- La₃Y₂Sn₃ (space group P6₃/mcm), Bi on the Sn site, 1 of 12 replaced: vdW-DF2 DOS within ~0.4 eV of EF 1.010 states/eV per atom
- Zr₂TaWC₄ (space group P2/m), neutral Ta on the W site, supercell size: 32 atoms: PBEsol DOS within ~0.4 eV of EF 0.290 states/eV per atom
- ScCo₂ZnGe₂ (space group P3̄m1), Al on the Co site, 1 of 12 replaced: r²SCAN DOS within ~0.4 eV of EF 0.633 states/eV per atom
- Si7C3 (space group Cm): r²SCAN DOS within ~0.4 eV of EF 0.113 states/eV per atom
- Nb₃Te₄ (space group P6₃/m): HSE12 DOS within ~0.4 eV of EF 0.252 states/eV per atom
- MnFe₃Co₄Ni₈ (space group Pmm2): r²SCAN DOS within ~0.4 eV of EF 0.594 states/eV per atom, spin polarisation near the Fermi level -52.56 %, maximum spin magnetic moment on a single atom 3.505 Bohr magnetons
- A15 Mo3Sn (space group Pm-3n), Lu substituting for Sn, 1 in 8: HSE12s DOS within ~0.4 eV of EF 0.462 states/eV per atom
- PtIn2 (space group Fm-3m), Hf substituting for Pt, 1 in 8: vdW-DF-C09 DOS within ~0.4 eV of EF 0.428 states/eV per atom
- TiNbO₄ (space group Cm): HSE12 (remark: doubtful: the run may have ended in a false, metastable or unconverged electronic or spin state) DOS within ~0.4 eV of EF 0.249 states/eV per atom
- ZrNi2Si2 (space group I4/mmm): r²SCAN DOS within ~0.4 eV of EF 0.577 states/eV per atom
- Sc3RhGaAl2Ge2 (space group Amm2): N12 DOS within ~0.4 eV of EF 0.363 states/eV per atom
- TiCo2Al2 (space group I4/mmm): PBEsol DOS within ~0.4 eV of EF 0.932 states/eV per atom, spin polarisation near the Fermi level -28.78 %, maximum spin magnetic moment on a single atom 1.314 Bohr magnetons
- Sc₇As₂Te₂ (space group Imm2): r2SCAN+SOC (remark: doubtful: the average over energy may be far from the value at the Fermi level itself, and can even change the other way) DOS within ~0.4 eV of EF 0.865 states/eV per atom
- RuBC (space group Amm2): r²SCAN DOS within ~0.4 eV of EF 0.595 states/eV per atom, Hill shear modulus 167.0 GPa, Hill-averaged Young's modulus 422.5 GPa, ν_VRH 0.265, isotropic aggregate VP 8.295 km/s, transverse acoustic velocity vT in polycrystalline form 4.690 km/s
- YSc₂Zn (space group P4mm), neutral H interstitial, supercell size: 32 atoms: vdW-DF2 DOS within ~0.4 eV of EF 1.351 states/eV per atom
- LiGa₂₃Ge₃ (space group C2): HSE06 DOS within ~0.4 eV of EF 0.339 states/eV per atom
- Au₁₂CuIn₃ (space group P4/mmm), neutral In vacancy (site 2 of 2), supercell size: 32 atoms: r2SCAN+rVV10 DOS within ~0.4 eV of EF 0.290 states/eV per atom
- Pt₉InSn₂ (space group P4/mmm): WC DOS within ~0.4 eV of EF 0.456 states/eV per atom
- Nb₂Cr₃Al (space group R3̄m): HSEsol DOS within ~0.4 eV of EF 0.411 states/eV per atom
- In₄SeS (space group C2/m): BLYP DOS within ~0.4 eV of EF 0.192 states/eV per atom
- Sr₂Pd₄AuGa₃ (space group P4̄m2), neutral Pd vacancy (site 1 of 3), supercell size: 30 atoms: HSE06 DOS within ~0.4 eV of EF 0.377 states/eV per atom
- Ca₂Rh₄AlSi₃ (space group C222): HSE12s DOS within ~0.4 eV of EF 0.344 states/eV per atom
- Sc12TiIn3 (space group P4/mmm): AM05 DOS within ~0.4 eV of EF 1.453 states/eV per atom
- CuAl2O4 (space group Fd-3m): r2SCAN+D3(BJ)-ATM DOS within ~0.4 eV of EF 0.424 states/eV per atom, spin polarisation near the Fermi level -97.09 %, maximum spin magnetic moment on a single atom 0.673 Bohr magnetons